MACE-MPA-0 (machine-learned potential) gives ilmenite-type CuVO3 [No. 148] (+4.5% uniaxial deformation along [0001], cell otherwise fixed) an E_strained − E_unstrained of 12.16 meV/atom and a uniaxial stress (+ tensile, − compressive) of 7.124 GPa.
r2SCAN gives tetragonal dihafnium silicide (Hf2Si) [No. 140] (uniaxial [100] strain of +3%) a c of 5.132 Å, a D_calc of 11.37 g/cm³, a nearest-neighbor distance averaged over all atoms of 2.720 Å, a shortest bond length from Si to its first coordination sphere of 2.566 Å, a longest center-to-vertex distance in the Si coordination polyhedron of 2.825 Å and a mean ε_trans of -0.690 %. Experiment gives unstrained Hf2Si (I4/mcm) a density of 11.685 g/cm³ (X-ray). Experiment gives unstrained Hf2Si (tetragonal, I4/mcm) a = 6.48, c = 5.21 Å.
PET-OMat-S (machine-learned potential) predicts that Ca2CuGa3Al4 [P-4m2] has a compression modulus of 60 GPa.
r2SCAN gives tetragonal intermetallic V8Au [No. 139] (uniaxial [001] strain of -1%) a cell volume per atom of 14 Å³/atom.
PET-OMat-S (machine-learned potential) predicts that rhombohedral vanadium chromium germanide V3Cr3Ge2 [No. 155] ((0001) biaxial strain, ε = +1.6%) has an E_strained − E_unstrained of 7.288 meV/atom and a ⟨σ_∥⟩ (tension positive) of 5.603 GPa.
LDA gives tetragonal AlGaS2Te [No. 78] a hole effective mass m_h* harmonically averaged over directions of 1.563 m_0.
r²SCAN+rVV10 predicts that cubic intermetallic Pt7Ag [No. 225] has a cell volume per atom of 15 Å³/atom.
HSE06 predicts that rhombohedral tin zinc telluride Sn3ZnTe4 [No. 166] has a computed electronic band gap of 0.0 eV.
PBEsol predicts that B2SbAs [Cm] has a hole effective mass m_h* harmonically averaged over directions of 0.297 m_0.
GFN1-xTB (tight binding) predicts that rhombohedral Ge5Si8C [No. 160] ((0001) biaxial strain, ε = -3%) has a mean density of states in a window of roughly ±0.4 eV centred on E_F of 0.126 states/eV per atom, an E_strained − E_unstrained of 23.64 meV/atom and a ⟨σ_∥⟩ (tension positive) of -5.907 GPa.
LAK predicts that Pb4ZnS5 [I4] (remark: doubtful: the cell isn't fully relaxed) has a cell volume per atom of 27 Å³/atom.
LDA predicts that In7PN4Sb2 [R3m] has a mean density of states in a window of roughly ±0.4 eV centred on E_F of 0.251 states/eV per atom.